DFT results

* L21 FeRu2Si(100) slab, terminated by 2 Ru over FeSi and, on the other side, terminated by FeSi over 2 Ru: r²SCAN mean surface energy 3.01 J/m², mean tensile surface stress averaged over directions 2.7 N/m
* intermetallic Gd4MgRh(111) slab [F-43m], terminated by 3 Gd over Mg and, on the other side, terminated by 3 Gd over Mg3Rh: r²SCAN mean surface energy 0.99 J/m², mean tensile surface stress averaged over directions 0.9 N/m
* magnesium palladium silicide (Mg5Pd10Si16) [F-43m], (110) facet, terminated by 4 Si over Mg and, on the other side, terminated by Mg3Pd4Si4 over 4 Si: r²SCAN mean surface energy 1.31 J/m², mean tensile surface stress averaged over directions 0.9 N/m
* AgCu3F9 [P21/m], (010) surface, ending in AgF2 (out of AgF3) over 3 F and, on the other side, ending in F (out of AgF3) over 3 F: r²SCAN mean surface energy 0.52 J/m², mean tensile surface stress averaged over directions 0.6 N/m
* intermetallic Ir3Sn7(110) slab [Im-3m], terminated by Sn over Ir and, on the other side, terminated by Sn over IrSn2: r²SCAN mean surface energy 0.92 J/m², mean tensile surface stress averaged over directions 1.1 N/m
* intermetallic ScMg5In2(100) slab [Amm2], terminated by Mg3In over ScMg2In and, on the other side, terminated by ScMg2In over Mg3In: r²SCAN mean surface energy 0.71 J/m², mean tensile surface stress averaged over directions 1.3 N/m
* Tb16B4Br23 [C2/m], (110) surface, ending in 3 Br (out of 9 Br) over 5 Tb and, on the other side, ending in 6 Br (out of 9 Br) over 5 Tb: r²SCAN+rVV10 mean surface energy 0.45 J/m², mean tensile surface stress averaged over directions 0.1 N/m
* CuCr2O4 [I41/amd], (001) surface, ending in Cu over Cr2O4 and, on the other side, ending in Cr2O4 over Cu: r²SCAN mean surface energy 1.26 J/m², mean tensile surface stress averaged over directions 1.6 N/m
* Sb3Se4 [C2/m], (11-1) surface, ending in Se over Sb and, on the other side, ending in Se over Se: r²SCAN+rVV10 mean surface energy 0.20 J/m², mean tensile surface stress averaged over directions 1.3 N/m
* calcium platinum silicide (CaPtSi3) [I4mm], (001) facet, terminated by half a plane of Ca over Si and, on the other side, terminated by half a plane of Ca over Pt: r²SCAN mean surface energy 1.40 J/m², mean tensile surface stress averaged over directions 0.0 N/m
* CuAg2GeS4(110) slab [I-4], terminated by half a plane of S over AgCu and, on the other side, terminated by half a plane of S over S and AgGe: r²SCAN mean surface energy 0.54 J/m², mean tensile surface stress averaged over directions 0.4 N/m
* Ca2SiF8(110) slab [C2/m], terminated by F over F and Si and, on the other side, terminated by F over Ca: r²SCAN mean surface energy 0.62 J/m², mean tensile surface stress averaged over directions 0.0 N/m
* intermetallic SrMg2PtAu(001) slab [I4mm], terminated by half a plane of Au over Sr and, on the other side, terminated by half a plane of Au over 2 Mg: r²SCAN mean surface energy 0.93 J/m², mean tensile surface stress averaged over directions 0.4 N/m
* Mg5Pt4Au [P4/mmm], (100) surface, ending in 2 Mg (out of 5 Mg) over Pt3Au (out of Pt4Au) and 5 Mg and, on the other side, ending in Pt (out of Pt4Au) over 3 Mg (out of 5 Mg) and Pt4Au: r²SCAN mean surface energy 1.70 J/m², mean tensile surface stress averaged over directions 1.5 N/m
* LaScGe [I4/mmm], (101) surface, ending in Sc over La and, on the other side, ending in La over Ge: r²SCAN mean surface energy 1.26 J/m², mean tensile surface stress averaged over directions 1.3 N/m
* intermetallic Ti2Ni(100) slab [Fd-3m], terminated by Ti over 4 Ti and, on the other side, terminated by 2 Ni over 2 Ti: r²SCAN mean surface energy 2.28 J/m², mean tensile surface stress averaged over directions 1.2 N/m